First-principles data

formula & space group & system & theory & remark & E$_{f}$ [eV] \\
\hline
ordered Mg$_{0.75}$Zn$_{0.25}$O & Pm-3m, No. 221 & V$_{O}^{0}$ defect (next to 4 Mg and 2 Zn), supercell size: 32 atoms, reference: pure elements & RPBE & doubtful: it includes the strain energy of another functional's geometry & 5.32 \\
HfO$_{8}$SiZr$_{2}$ & I-4, No. 82 & Si$_{Zr}^{0}$ defect (4-fold site), supercell size: 24 atoms, reference: pure elements & RPBE & doubtful: it includes the strain energy of another functional's geometry & 3.07 \\
CdO$_{6}$Zn$_{5}$ & P3m1, No. 156 & Li$_{i}^{0}$ defect, supercell size: 36 atoms, reference: pure elements & optB88-vdW & doubtful: it includes the strain energy of another functional's geometry & -0.75 \\
Ga3AsSb2 & P3m1 & neutral Ga-on-As antisite, 24-atom cell, from the pure elements & PBE & - & 1.34 \\
FeKSe$_{2}$ & C2, No. 5 & V$_{Se}^{0}$ defect, supercell size: 32 atoms, reference: pure elements & SevenNet-l3i5 (machine-learned potential) & - & 1.67 \\
LiYHfZr & P3m1 & neutral Li vacancy, 36-atom cell, from the pure elements & r²SCAN & doubtful: it includes the strain energy of another functional's geometry & 1.00 \\
Al$_{2}$C$_{2}$Hf$_{3}$W & P3m1, No. 156 & W$_{i}^{0}$ defect, supercell size: 32 atoms, reference: pure elements & r²SCAN & - & 2.00 \\
Al$_{2}$Ga$_{3}$InP$_{6}$ & Pmm2, No. 25 & V$_{P}^{0}$ defect (site 3 of 4), supercell size: 24 atoms, reference: pure elements & PET-OMat-S (machine-learned potential) & - & 3.39 \\